| Compound | Space group | Method | Remark | Energy relative to the Imma order [meV/atom] |
|---|---|---|---|---|
| Pb2SeTe | P4/mmm | DFT (LDA) | doubtful: it includes the strain energy of another functional's geometry | 14.85 |